Calculated properties

We ran LAK on r2SCAN geometries on an O atom (bonded to 1 Ga and 2 Zn; 3.76 Å from the defect) at an O vacancy (charge 0; the missing O was bonded to 3 In and 1 Ga; nearest metals In at 1.8 Å, In at 2.0 Å, In at 2.2 Å, Ga at 2.4 Å and Ga at 3.3 Å) in amorphous InGaZnO4 (a-InGaZnO4) (remark: such values missed their lab check; a learned potential made the glass) and found that its oxygen-17 quadrupolar coupling C_Q is 4.00 MHz.
We ran HSE06 on r2SCAN geometries on an O atom (bonded to 4 In; 3.60 Å from the defect) at an O vacancy (charge 0; the missing O was bonded to 4 In; nearest metals In at 2.2 Å, In at 2.2 Å, In at 2.4 Å, In at 2.4 Å and In at 3.1 Å) in amorphous In-Ga-Zn oxide (In:Ga:Zn = 4:2:3) (remark: such values missed their lab check; a learned potential made the glass) and found that its oxygen-17 quadrupolar coupling C_Q is 3.29 MHz.
When an O atom (bonded to 1 In and 3 Zn; 3.01 Å from the defect) at an O vacancy holding two H (charge 0; as two H on metals; the missing O was bonded to 2 In, 1 Ga and 1 Zn; nearest metals In at 1.6 Å, Ga at 1.8 Å, Zn at 2.7 Å, In at 3.3 Å and Ga at 3.8 Å) in amorphous In-Ga-Zn oxide (In:Ga:Zn = 1:3:2) is calculated with LAK on r2SCAN geometries (remark: such values missed their lab check; a learned potential made the glass; the structure isn't a minimum in HSE06; includes a lasting rearrangement of the glass), the oxygen-17 quadrupolar coupling C_Q is -3.05 MHz.
When an O atom (bonded to 3 In; 2.81 Å from the defect) at interstitial H (charge +1; as a hydroxyl; nearest metals In at 2.5 Å, In at 2.7 Å, In at 2.7 Å, In at 2.9 Å and In at 3.0 Å) in a-In-Ga-O (cation ratio In:Ga = 3:1) is calculated with HSE06 on r2SCAN geometries (remark: such values missed their lab check; a learned potential made the glass; includes a lasting rearrangement of the glass; the sign means little, as η is near 1), the oxygen-17 quadrupolar coupling C_Q is 4.29 MHz.
We ran DFT-r2SCAN on an O atom (bonded to 2 In and 1 Ga; 2.65 Å from the defect) at interstitial H (charge -1; as H on metal; nearest metals Ga at 1.8 Å, In at 2.0 Å, In at 2.7 Å, In at 3.1 Å and In at 3.4 Å) in a-In-Ga-O (cation ratio In:Ga = 1:1) (remark: such values missed their lab check; a learned potential made the glass; usually not the lowest form at this charge; includes a lasting rearrangement of the glass) and found that its oxygen-17 quadrupolar coupling C_Q is -2.97 MHz and its EFG asymmetry parameter η is 0.88.
We ran LAK on r2SCAN geometries on an O atom (bonded to 3 In and 1 Ga; 3.45 Å from the defect) at an O vacancy holding two H (charge +2; as one H on metal and a hydroxyl; the missing O was bonded to 2 In and 2 Zn; nearest metals Zn at 1.9 Å, In at 2.2 Å, In at 2.2 Å, Zn at 2.6 Å and Zn at 3.5 Å) in amorphous phase of In-Ga-Zn-O with 2:1:1 cation stoichiometry (remark: such values missed their lab check; a learned potential made the glass) and found that its oxygen-17 quadrupolar coupling C_Q is -2.98 MHz.
When an O atom (bonded to 3 Ga; 3.83 Å from the defect) at interstitial H (charge -1; as a hydroxyl; nearest metals Ga at 2.5 Å, Ga at 2.6 Å, Ga at 2.6 Å, Ga at 2.7 Å and Ga at 3.0 Å) in amorphous Ga2O3 (a-Ga2O3) is calculated with DFT-r2SCAN (remark: such values missed their lab check; a learned potential made the glass; metals trap two of the electrons, and in HSE06 such forms are almost never as stable as charge +1), the oxygen-17 quadrupolar coupling C_Q is 5.48 MHz and the EFG asymmetry parameter η is 0.08.
When an O atom (bonded to 3 In and 1 Zn; 2.44 Å from the defect) at an O vacancy holding two H (charge 0; as two H on metals; the missing O was bonded to 1 In and 3 Zn; nearest metals Zn at 1.9 Å, Zn at 1.9 Å, In at 2.1 Å, Zn at 2.2 Å and In at 3.6 Å) in amorphous phase of In-Ga-Zn-O with 5:1:6 cation stoichiometry is calculated with DFT-r2SCAN (remark: such values missed their lab check; a learned potential made the glass), the oxygen-17 quadrupolar coupling C_Q is 2.96 MHz and the EFG asymmetry parameter η is 0.33.
When an O atom (bonded to 2 In and 1 Zn at 1.94 to 2.16 Å) in a-In-Zn-O (cation ratio In:Zn = 1:3) (quenched sample no. 2, free of defects) is calculated with HSE06 on r2SCAN geometries (remark: such values missed their lab check; a learned potential made the glass), the oxygen-17 quadrupolar coupling C_Q is 4.72 MHz.
When an O atom (bonded to 1 In and 3 Ga; to 1 In and 2 Ga without the defect; 3.47 Å from the defect) at an O vacancy (charge +2; the missing O was bonded to 1 In and 2 Ga; nearest metals Ga at 2.4 Å, In at 2.5 Å, Ga at 2.9 Å, Ga at 2.9 Å and Ga at 3.3 Å) in amorphous phase of In-Ga-Zn-O with 1:4:1 cation stoichiometry is calculated with DFT-r2SCAN (remark: such values missed their lab check; a learned potential made the glass), the oxygen-17 quadrupolar coupling C_Q is 3.16 MHz and the EFG asymmetry parameter η is 0.71.
We ran DFT-r2SCAN on an O atom (bonded to 2 In and 1 Zn; to 2 In and 2 Zn without the defect; 3.33 Å from the defect) at an O vacancy (charge +2; the missing O was bonded to 1 In and 3 Zn; nearest metals Zn at 2.3 Å, Zn at 2.3 Å, Zn at 2.5 Å, In at 2.5 Å and Zn at 3.0 Å) in a-In-Zn-O (cation ratio In:Zn = 1:1) (remark: such values missed their lab check; a learned potential made the glass) and found that its oxygen-17 quadrupolar coupling C_Q is 3.25 MHz and its EFG asymmetry parameter η is 0.38.
We ran HSE06 on r2SCAN geometries on an O atom (bonded to 3 Ga and 1 Zn; 2.90 Å from the defect) at an O vacancy (charge 0; the missing O was bonded to 3 Ga; nearest metals Ga at 1.6 Å, Ga at 1.8 Å, Ga at 2.4 Å, Zn at 2.7 Å and Ga at 3.5 Å) in amorphous phase of In-Ga-Zn-O with 1:2:1 cation stoichiometry (remark: such values missed their lab check; a learned potential made the glass) and found that its oxygen-17 quadrupolar coupling C_Q is 2.89 MHz.
When an O atom (bonded to 1 In, 1 Ga and 2 Zn; 3.28 Å from the defect) at an O vacancy (charge 0; the missing O was bonded to 3 In; nearest metals In at 1.7 Å, In at 2.0 Å, In at 2.6 Å, Zn at 3.3 Å and In at 3.6 Å) in amorphous phase of In-Ga-Zn-O with 3:1:1 cation stoichiometry is calculated with HSE06 on r2SCAN geometries (remark: such values missed their lab check; a learned potential made the glass), the oxygen-17 quadrupolar coupling C_Q is -3.05 MHz.
When an O atom (bonded to 1 Ga and 3 Zn; to 1 Ga and 2 Zn without the defect; 3.45 Å from the defect) at interstitial H (charge -1; as a hydroxyl; nearest metals In at 2.4 Å, Zn at 2.5 Å, In at 2.6 Å, Zn at 2.6 Å and Ga at 3.5 Å) in amorphous In-Ga-Zn oxide (In:Ga:Zn = 1:1:4) is calculated with HSE06 on r2SCAN geometries (remark: such values missed their lab check; a learned potential made the glass; it may ionize in a larger cell; metals trap two of the electrons, and in HSE06 such forms are almost never as stable as charge +1), the oxygen-17 quadrupolar coupling C_Q is -2.60 MHz.
When an O atom (bonded to 1 In and 2 Ga; to 2 In and 2 Ga without the defect; 1.44 Å from the defect) at interstitial H (charge +1; as a hydroxyl; nearest metals Ga at 2.5 Å, Ga at 2.5 Å, In at 2.6 Å, Ga at 2.7 Å and In at 3.1 Å) in amorphous phase of In-Ga-Zn-O with 2:2:1 cation stoichiometry is calculated with DFT-r2SCAN (remark: such values missed their lab check; a learned potential made the glass), the oxygen-17 quadrupolar coupling C_Q is 2.16 MHz and the EFG asymmetry parameter η is 0.20.
When an O atom (bonded to 3 In; 2.94 Å from the defect) at an O vacancy holding one H (charge +1; as H on metal; the missing O was bonded to 2 In and 2 Zn; nearest metals Zn at 1.7 Å, In at 2.5 Å, In at 2.7 Å, Zn at 2.8 Å and Ga at 3.1 Å) in amorphous phase of In-Ga-Zn-O with 5:1:3 cation stoichiometry is calculated with LAK on r2SCAN geometries (remark: such values missed their lab check; a learned potential made the glass; includes a lasting rearrangement of the glass), the oxygen-17 quadrupolar coupling C_Q is 3.88 MHz.
When an O atom (bonded to 3 In; 3.44 Å from the defect) at interstitial H (charge +1; as a hydroxyl; nearest metals Ga at 2.4 Å, In at 2.6 Å, In at 2.9 Å, In at 3.1 Å and In at 3.3 Å) in amorphous phase of In-Ga-Zn-O with 10:1:1 cation stoichiometry is calculated with HSE06 on r2SCAN geometries (remark: such values missed their lab check; a learned potential made the glass; includes a lasting rearrangement of the glass), the oxygen-17 quadrupolar coupling C_Q is 5.69 MHz.
We ran LAK on r2SCAN geometries on an O atom (bonded to 4 In at 2.06 to 2.28 Å) in amorphous phase of In-Ga-Zn-O with 4:1:1 cation stoichiometry (quenched sample no. 2, free of defects) (remark: such values missed their lab check; a learned potential made the glass; the sign means little, as η is near 1) and found that its oxygen-17 quadrupolar coupling C_Q is 2.38 MHz.
When an O atom (bonded to 1 In, 1 Ga and 1 Zn; 2.43 Å from the defect) at interstitial H (charge -1; as H on metal; nearest metals Zn at 1.6 Å, Zn at 1.7 Å, Ga at 2.3 Å, Zn at 2.9 Å and Zn at 3.0 Å) in amorphous In-Ga-Zn oxide (In:Ga:Zn = 1:3:6) is calculated with HSE06 on r2SCAN geometries (remark: such values missed their lab check; a learned potential made the glass; usually not the lowest form at this charge), the oxygen-17 quadrupolar coupling C_Q is 5.72 MHz.
We ran HSE06 on r2SCAN geometries on an O atom (bonded to 1 In and 2 Ga; 2.50 Å from the defect) at interstitial H (charge -1; as H on metal; nearest metals Ga at 1.8 Å, In at 2.0 Å, Ga at 2.8 Å, Ga at 3.0 Å and Ga at 3.2 Å) in amorphous phase of In-Ga-Zn-O with 2:3:1 cation stoichiometry (remark: such values missed their lab check; a learned potential made the glass; usually not the lowest form at this charge) and found that its oxygen-17 quadrupolar coupling C_Q is 5.89 MHz.